First-principles data

[PBE0-D3(BJ)//ωB97X-D3(BJ)] electron-induced dipolar dissociation of gaseous TiH2Cl into H⁻ and TiHCl⁺ (remark: not checked against measurements): thermodynamic threshold (T = 0 K) = 9.61 eV
[DFT-r2SCAN] non-crystalline InGaZnO4, In atom (bonded to 5 O; 3.85 Å from the defect) at interstitial H (charge +1; as a hydroxyl; nearest metals Zn at 2.5 Å, In at 2.6 Å, Ga at 3.0 Å, In at 3.0 Å and In at 3.2 Å) (remark: not checked against measurements; a learned potential made the glass; includes a lasting rearrangement of the glass; without the cell's charged background, about 0.2 eV higher per unit of positive charge; with the core hole its sign may differ): In 1s binding energy shift without final-state effects, relative to the In average in the defect-free film = -0.01 eV, initial-state In 1s core-level shift (CLS) from the same atom's binding energy in the pristine structure = -0.17 eV